a contact between two silicon-terminated (111) faces of fluorite-phase NiSi2 with 8 fluorine atoms per square nanometer in between (bottom-up stacking order, aligned close-packed rows, the two electrodes twinned with respect to each other) was studied in r²SCAN + Landauer transport (remark: this method missed its lab check on sharp joins of pure metals; an idealized interface; a lower structure may exist), where its specific resistance equals 12.7 fΩ m², its mean electron reflection probability equals 87.9 % and its Landauer conductance per area equals 0.06931 ×10¹⁵ S/m². Within PBEsol + SOC + Landauer transport, the (115)[1-10] symmetric tilt grain boundary in C11b WSi2 (remark: the same calculation in r2SCAN missed its lab check on pure metals' clean boundaries; sensitive to the cell, as the crystal has few channels) is found to have a specific resistance of 8.15 fΩ m², a mean electron reflection probability of 57.1 % and a Landauer conductance per area of 0.07006 ×10¹⁵ S/m². the Σ11 (110) twist grain boundary in bcc W was studied in r²SCAN + Landauer transport (remark: this method missed its lab check), where its specific resistance equals 1.90 fΩ m², its mean electron reflection probability equals 60.4 % and its Landauer conductance per area equals 0.3182 ×10¹⁵ S/m². the (30-31) twin boundary in WC-type WC was studied in PBEsol + Landauer transport (remark: the same calculation in r2SCAN missed its lab check on pure metals' clean boundaries), where its specific resistance equals 16.2 fΩ m², its mean electron reflection probability equals 83.1 % and its Landauer conductance per area equals 0.05120 ×10¹⁵ S/m².